Computed values

Crystal & Symmetry & System & Functional & Phonon frequency below which 50% of the heat is carried [cm^-1] & Phonon frequency below which 90% of the heat is carried [cm^-1] \\
\hline
potassium metaantimonate & Fd$\bar{3}$m & for T = 300 K & r2SCAN & 103 & 349 \\
ErCuS$_2$ (erbium copper sulfide) & Pnma & for T = 300 K & r2SCAN & 37 & 95 \\
Ca$_4$PtO$_6$ (calcium platinum oxide) & R$\bar{3}$c & for T = 600 K & r2SCAN & 76 & 288 \\
silver lanthanum double molybdate & I$\bar{4}$ & for T = 300 K & r2SCAN & 47 & 302 \\
intermetallic HfRuIrGa & F$\bar{4}$3m & for T = 300 K & r2SCAN & 92 & 169 \\
Al$_2$BiSe$_4$ & P4/nnc & evaluated at temperature T = 600 K & r²SCAN+rVV10 & 28 & 149 \\
Ni4Ge3Si & P21/m & at 600 K & r2SCAN & 69 & 145 \\
Na$_8$HfSb$_4$ (sodium hafnium antimonide) & Fd$\bar{3}$m & for T = 300 K & r²SCAN+rVV10 & 23 & 73 \\
ZnO & P63mc & at 300 K & r2SCAN & 81 & 168 \\
AgBi2O4 & P4/ncc & at 600 K & r2SCAN & 32 & 147 \\
ordered TiGe$_{0.75}$Si$_{0.25}$ & P2$_1$/m & for T = 600 K & r2SCAN & 82 & 213 \\
Ba$_5$Ta$_4$O$_{15}$ (barium tantalum oxide) & P$\bar{3}$m1 & for T = 600 K & r2SCAN & 59 & 328 \\
CaFeO$_2$Cl & C2/m & for T = 300 K & r²SCAN+U & 69 & 233 \\
BaAu2SnSe3S & P1 & at 300 K & r²SCAN+rVV10 & 24 & 65 \\
SiSe & Cmc21 & at 300 K & r²SCAN+rVV10 & 71 & 240 \\
LaFeN$_2$ (lanthanum iron nitride) & P3$_1$21 & for T = 300 K & r2SCAN & 54 & 104 \\
K$_2$Ag$_2$GeS$_4$ & Fddd & for T = 300 K & r2SCAN & 28 & 258 \\
ScAl(BO$_3$)$_2$ & R$\bar{3}$ & for T = 600 K & r2SCAN & 142 & 349 \\
CuAuF$_4$ (copper gold fluoride) & P$\bar{1}$ & for T = 300 K & r2SCAN & 42 & 169 \\
CrTaO4 & I41md & at 300 K & r²SCAN+U & 73 & 216 \\
Ba$_2$TiS$_4$ (barium titanium sulfide) & Pnma & for T = 300 K & r²SCAN+rVV10 & 34 & 180 \\
Nd$_3$RuO$_7$ (neodymium ruthenium oxide) & Amm2 & for T = 300 K & r2SCAN & 47 & 259 \\
TlDySe$_2$ (thallium dysprosium selenide) & R$\bar{3}$m & for T = 600 K & r²SCAN+rVV10 & 36 & 143 \\
ordered In$_{0.5}$Al$_{0.5}$Sb & P$\bar{4}$m2 & for T = 600 K & r²SCAN+rVV10 & 34 & 78 \\
ScVCo$_2$Sb$_2$ (scandium vanadium cobalt antimonide) & Pmn2$_1$ & for T = 600 K & r2SCAN & 69 & 142 \\
CuIn$_2$PS$_2$ & I$\bar{4}$m2 & for T = 300 K & r2SCAN & 33 & 81 \\
RbErZnTe3 & Cmcm & at 300 K & r²SCAN+rVV10 & 33 & 81 \\
half-Heusler LuNiBi & - & for T = 300 K & r2SCAN & 59 & 114 \\
M'-fergusonite holmium orthotantalate & - & for T = 600 K & r2SCAN & 68 & 395 \\
CoMn$_4$O$_8$ (cobalt manganese oxide) & C2/m & for T = 600 K & r²SCAN+U & 97 & 329 \\
MnIn$_2$Se$_2$S$_2$ & C2 & for T = 300 K & r²SCAN+rVV10 & 33 & 66 \\
AlSiO$_3$ & P$\bar{3}$1m & for T = 600 K & r2SCAN & 126 & 355 \\